1. cubic Y<sub>2</sub>O<sub>3</sub>, point defect Sn<sub>Y</sub>, charge -2, spin 1/2, on the Y site with 6 O at a mean 2.28 Å, about C3 symmetry, nucleus: Sn with 3 O at 2.39 to 2.40 Å, part of the defect and with the most spin: PBEsol on HSE06 geometries (remark: this charge is never the stable one) site spin magnetisation (Voronoi-cell integration) 0.383 electrons
2. F-43m CdTe containing 4.5×10²⁰ cm⁻³ of Na_Cd defects (3.12% of Cd sites), ordered neutral dopants, r2SCAN+rVV10 lattice parameters of the pristine host, spin-orbit coupling neglected: HSE06 on r²SCAN geometries (remark: not checked against measurements) number of valence-band holes per acceptor 1, theoretical undoped host band gap 1.543 eV
3. amorphous HfO<sub>2</sub> surface model (OH coverage = 6.7 nm⁻²), band of the bend of OH bonded to two Hf (mixed with the Hf-O stretch of OH bonded to two Hf; the 6th highest in wavenumber of 6 such; one mode per cell) at the reacting site before the step O-H* + O-HfCl3* → (O)2HfCl2* + HCl (earlier: HfCl4 binds at O-H and loses Cl as HCl), lateral cell size 1.2 nm²: r²SCAN+rVV10 (remark: such values missed their lab check in r2SCAN+rVV10; one small patch, and a learned potential made the glass) ν̃_harm 492 cm^-1
4. near-interface As_Si in SiO<sub>2</sub>/4H-SiC (polar faces), 2.5 Å into the amorphous SiO2 from interface 2, the C face, (000-1), of 4H-SiC against SiO2, at a site bonded to 1 C + 3 O, Fermi level at the VBM of 4H-SiC, against grey As and Si: HSE06 (remark: one site in one model; its depth differs with its charge; not checked against measurements) E<sub>f</sub> (q = +1) 3.78 eV
5. a free-standing (101) film of 6 cation layers cut from tetragonal (P42/nmc) ZrO2, indexed on a 3.6 × 3.6 × 5.2 Å cell, with 2 H2O taken up on each face per 45 Å² cell: r²SCAN+rVV10 (remark: not checked against measurements) formation energy relative to monoclinic P21/c bulk and gas-phase H<sub>2</sub>O at 0 K 162.9 meV per cation, ΔE<sub>bulk</sub> of the parent phase relative to the m-phase (P21/c) 60.9 meV per cation
6. amorphous Ga-Zn oxide (Ga:Zn = 5:1), Ga atom (bonded to 4 O; 3.77 Å from the defect) at an O vacancy with one H 3.9 Å away (charge -1; as H on metal; the missing O was bonded to 2 Ga and 2 Zn; the metals nearest to the vacant site are Ga at 1.4 Å, Ga at 1.7 Å, Ga at 2.1 Å, Ga at 3.0 Å and Ga at 3.6 Å): r²SCAN (remark: such values missed their lab check; a learned potential made the glass; metals trap two of the electrons) C_Q (e²qQ/h) of ⁷¹Ga 14.6 MHz, EFG asymmetry parameter η 0.38
7. a-In-Ga-Zn-O (In:Ga:Zn = 3:1:1) containing an H_i defect, realization no. 7 of the 168-atom cell: HSE06 + transition-state theory with r²SCAN prefactors (remark: a learned potential made the glass; the activation energy is too high, to judge by measurements) log₁₀(D / cm² s⁻¹) in charge state +1 at 200 °C -13.9
8. reactant complex of the gas-phase abstraction Pt(MeCp)(CH3)3 + Br → Pt(MeCp)(CH2)(CH3)2 + HBr, multiplicity = 2: PW6B95-D3(BJ)//ωB97X-D3(BJ) (remark: not checked against measurements) H(298 K) − ΣH(free reactants, 298 K) -73.1 kJ/mol
9. SiH<sub>2</sub>Cl<sub>2</sub>* → SiHCl<sub>2</sub>* + H* on Si-terminated PtSi(011) (b < a < c) with 15.8 Si nm⁻² preadsorbed, simulation cell of 1.58 nm² in the surface plane: optB88-vdW//rev-vdW-DF2 (remark: the same calculation in rev-vdW-DF2 missed its lab check on clean surfaces' barriers; the surface itself rearranges; the layer rearranges into a higher form than its reference, and a lower one may exist; the layer rearranges into a lower form than its reference; an adsorbed state may be short-lived; the search may have missed a lower arrangement of the layer) activation energy of the reverse reaction from the separately adsorbed products 1.94 eV
10. F-covered α-quartz SiO<sub>2</sub>(0001) at 9.7 F nm⁻², etch step (*O)2SiF2 + F(g) → (*O)SiF3 + *O• (F• breaking the Si-O back bond, from the Si side), lateral cell area of 1.44 nm²: r²SCAN+rVV10 (remark: not checked against measurements) initial-state adsorption energy E<sub>ads</sub> (negative values indicate binding) -0.33 eV, ΔE<sub>rxn</sub> (separated reactants → product) -0.73 eV, reaction energy from the separated reactants to the product, at the best site found -0.95 eV
11. MgO (Fm-3m), F on O's site next to a vacancy of Mg, charge +1, spin 1, about Cs symmetry, nucleus: Mg with 6 O at 2.00 to 2.24 Å, 4.8 Å from the atom with the most spin: PBEsol on HSE06 geometries (remark: HSE06, which gave the structure, may spread the hole too far) ²⁵Mg quadrupolar coupling constant C<sub>Q</sub> 1.81 MHz, site spin magnetisation (Voronoi-cell integration) 0.005 electrons
12. cation-codoped polar orthorhombic Hf<sub>0.5</sub>Zr<sub>0.5</sub>O<sub>2</sub> containing Ba (3.12% of cation sites) and Ta (6.25% of cation sites), fully relaxed, one Zr<sub>15</sub>Hf<sub>14</sub>Ta<sub>2</sub>BaO<sub>64</sub> SQS, lowest unconstrained polarization switching pathway found for 32 f.u.: HSE06 on r²SCAN+rVV10 geometries (remark: not checked against measurements; the saddle is unconfirmed) polarization reversal barrier 32.8 meV per formula unit
13. beta-Si<sub>3</sub>N<sub>4</sub>, C<sub>N</sub>–V<sub>N</sub>, first N site 3-coordinate by Si, mean 1.73 Å, second N site 3-coordinate by Si, mean 1.74 Å, spin-only moments 1 μB (charge -1) and 0 μB (charge -2), charge -2 in a higher-lying local minimum: r²SCAN (remark: the pair isn't bound at some charges; such values missed their lab check) emission FWHM at 0 K for hole capture in charge state -2 0.55 eV
14. V at the bcc Mo Σ19 (116)[1-10] symmetric tilt boundary, Γ = 1/0.61 atoms/nm²: PBEsol (remark: the same calculation in r2SCAN missed its lab check) segregation energy at the preferred site with respect to the substitutional position in bulk Mo (negative = exothermic) -0.32 eV
15. aqueous cleavage of the Si-Ge bond of Si(OH)-Ge at a corner of a ten-atom cage cut from silicon and capped with H, as on a (111) face, with Si elsewhere (a cluster model of SiGe) by OH⁻, 3 additional explicit water molecules, 1 M etchant, associative pathway, not the lowest path found: ωB97M-V/C-PCM//B3LYP-D4 (remark: this method missed its lab check; ωB97M-V's barriers for Ge and SiGe are far above those from measured etch rates) activation free energy at 25 °C (largest rise from the reactants or any earlier minimum) 54.9 kJ/mol
16. rutile TiO2 (P42/mnm), Os on Ti's site, net spin 1 μB at charge -1 and 0 μB at charge -2: HSE06 (remark: the spin is unsure; depends on the cell's size) (−/2−) thermodynamic transition level above the valence band edge 3.04 eV, (−/2−) thermodynamic transition level below the conduction band edge 0.38 eV
17. wurtzite GaN (P63mc), Ag on Ga's site, charge -1, spin 1/2, about C3v symmetry, nucleus: Ga with 4 N at 1.88 to 1.96 Å, 3.87 Å from the atom with the most spin, mean of 6 alike: PBEsol on HSE06 geometries e²qQ/h for ⁶⁹Ga -17.4 MHz, site spin magnetisation (Voronoi-cell integration) -0.001 electrons
18. Al(CH<sub>3</sub>)F<sub>2</sub> adsorbed on the Pt (111) facet: r²SCAN+rVV10//rev-vdW-DF2 (remark: the same calculation in rev-vdW-DF2 missed its lab check; a bond is so stretched that an adsorbate may be little more than its pieces) adsorption energy E<sub>ads</sub> (negative = bound) -2.20 eV, formation energy relative to Al(s), CH<sub>4</sub>(g), HF(g) and H<sub>2</sub>(g) -4.22 eV
19. cation-codoped polar orthorhombic Hf<sub>0.5</sub>Zr<sub>0.5</sub>O<sub>2</sub> containing Sr (6.25% of cation sites) and W (6.25% of cation sites), zero stress, one Hf<sub>14</sub>Zr<sub>14</sub>Sr<sub>2</sub>W<sub>2</sub>O<sub>64</sub> special quasirandom structure (SQS): r²SCAN+rVV10 mean Born charge of strontium 2.64 e, mean Born charge of hafnium 5.28 e, mean Born charge of zirconium 5.36 e, mean Born charge of tungsten 6.66 e, mean Born charge of oxygen -2.62 e
20. amorphous In-Ga-Zn-O (In:Ga:Zn = 2:3:1), O atom (bonded to 1 In and 2 Ga at 1.82 to 2.10 Å), pristine, quenched model 7: HSE06 on r²SCAN geometries (remark: such values missed their lab check; a learned potential made the glass) ¹⁷O quadrupolar coupling constant C_Q 5.40 MHz
21. monoclinic Ga<sub>2</sub>O<sub>3</sub>, C<sub>O</sub>–V<sub>O</sub>, first O site 4-coordinate by Ga, mean 2.01 Å, second O site 3-coordinate by Ga, mean 1.87 Å, spin-only moments 0 μB (charge +2) and 1 μB (charge +1), charge +1 in a higher-lying local minimum: DD-r²SCAN (remark: one charge is never the lowest (negative U)) (2+/+) thermodynamic transition level above the valence band edge 4.20 eV, (2+/+) thermodynamic transition level below the conduction band edge 1.34 eV
22. ordered Hf<sub>0.5</sub>Zr<sub>0.5</sub>O<sub>2</sub> (Pc), Al<sub>Zr</sub>–Y<sub>Hf</sub>, polar orthorhombic phase, alternating Hf/Zr (001) layers, charge state 0: r²SCAN Bader charge on a single O atom at 1.3 Å from the defect centre -1.45 e, Bader charge on a single O atom at 1.4 Å from the defect centre -0.82 e, Bader charge on a single O atom at 2.0 Å from the defect centre -0.79 e, partial charge q from Bader analysis of one O atom 2.7 Å away from the defect center, the lower in signed value of 2 types there -1.42 e, average Bader charge of 2 O atoms 2.7 Å from the defect center (higher-valued of 2 types at that distance) -1.33 e, Bader charge on a single O atom at 3.0 Å from the defect centre -1.36 e
23. MoP (P-6m2), point defect F<sub>i</sub>, P_HF = P_H<sub>2</sub> = 1 bar, solid solution only, compounds not considered: RPBE on rescaled r²SCAN geometries (remark: not checked against measurements) log10 of the equilibrium concentration of dissolved F in atoms per host atom at 100 °C -59.7, log10 of the equilibrium concentration of dissolved F in atoms per host atom at 400 °C -35.4, log10 of the equilibrium concentration of dissolved F in atoms per host atom at 800 °C -24.1
24. Ti<sub>2</sub>N (P4<sub>2</sub>/mnm), S at a vacancy trap on the Ti sublattice, S coordination: 5 Ti + 4 N, incl. E<sub>f</sub>(V_Ti) vs. elemental Ti, S source: H<sub>2</sub>S, H<sub>2</sub> released: r²SCAN+rVV10 on rescaled r²SCAN geometries (remark: not checked against measurements) solution energy without ZPE correction 2.42 eV, ZPE-corrected solution energy (ZPE from r2SCAN) 2.35 eV
25. out-diffusion of H at the γ-TiAl(110) surface terminated by Al, indices of the four-atom cell, the most weakly bound atom of an adsorbed layer of 10.2 H atoms/nm² (7 per cell), with the others left on the surface, from its most stable site 2.15 to 5 Å deep to that up to 2.15 Å deep: rev-vdW-DF2 (remark: not checked against measurements) effective barrier for the overall process, ZPE not included 0.54 eV, zero-point energy correction to the barrier 0.05 eV, frequency prefactor evaluated at 300 °C 5.4e+12 s⁻¹
26. diamond (C), Be<sub>C</sub>–Sn<sub>C</sub>, charge -1, spin 1/2, about C3v symmetry, nucleus: C with 3 C at 1.50 to 1.51 Å and 1 Sn at 1.93 Å, 3.3 Å from the atom with the most spin, mean of 3 alike: DD-PBE0 on HSE06 geometries ¹³C isotropic hyperfine parameter a<sub>iso</sub> 14.0 MHz, ¹³C anisotropic hyperfine parameter b (A∥ = a + 2b) 2.73 MHz, site spin magnetisation (Voronoi-cell integration) 0.024 electrons
27. Ti<sub>2</sub>AlN (P6<sub>3</sub>/mmc), point defect B<sub>i</sub>, B in its ground-state site, adjacent to 3 Al and 6 Ti, alpha-rhombohedral boron as the reference state: RPBE on rescaled r²SCAN geometries (remark: not checked against measurements) solution energy without ZPE correction 1.00 eV
28. reaction Si2H6* → 2 SiH3* on Si-terminated CoSi2(111) precovered with 2.7 (Cp) per nm², simulation cell of 1.49 nm² in the surface plane: rev-vdW-DF2 (remark: the barrier may be far too high, as the path may not begin at the reactant's lowest pose; the layer rearranges into a higher form than its reference, and a lower one may exist; the search may have missed a lower arrangement of the layer) Si–Si separation in the transition state of the bond undergoing scission 2.56 Å, abs(ν<sub>imag</sub>) at the TS, rigid slab 267 cm^-1, Bader charge on the adsorbate in the transition state (net) -0.05 e, ZPE correction to the forward barrier -0.02 eV
29. a-Al<sub>2</sub>O<sub>3</sub>-coated a-In<sub>3</sub>GaZn<sub>2</sub>O<sub>8</sub>, O atom (bonded to 3 Al at 1.77 to 1.88 Å; 2.4 Å from the defect's centre; 2.7 Å into the amorphous Al2O3 from the interface) at an O vacancy (charge +2; 3.3 Å into the amorphous Al2O3 from the interface) in a stack: HSE06 (remark: one small model of the interface; includes a wider rearrangement of the stack) q<sub>IAO</sub>(O) in the ground state -0.88 e
30. GaAs (F-43m), Au substituting for Ga at the Ga core of an intrinsic (vacancy-type) Frank partial, b = 1/3⟨111⟩, line direction ⟨110⟩, stacking fault on (111), lowest-energy core structure found, one defect per 16.0 Å of dislocation line: HSE06 on r²SCAN geometries (remark: the same calculation in r2SCAN missed its lab check in Si) segregation energy from the bulk (charge state -1) to the dislocation core (charge state 0), Fermi level at mid-gap, sign chosen so that positive means attraction 1.80 eV, dislocation binding energy of the defect with charge 0, positive if attractive 2.12 eV, dislocation binding energy of the defect with charge -2, positive if attractive 1.16 eV
31. GaAl7N8 (Cm), interstitial Ar, an ordered alloy: DD-RSH-CAM (remark: the carriers may be the host's own; a lower state may be missing; a charge may not be stable; this method missed its lab check on levels) spectral width of the emission at T = 300 K (e⁻ capture, initial q = +1) 0.79 eV
32. a bilayer of PtSSe (S-Pt-Se from the bottom) on HfS2 midway between AbC AbC and AbC BcA stacking, sites lettered from the bottom, anions in capitals, strained to a common lattice: rev-vdW-DF2 (remark: not checked against measurements; sensitive to the choice of valence shells) relative energy with respect to AbC AbC stacking 33.60 meV per unit cell, interlayer distance between facing atomic planes 3.028 Å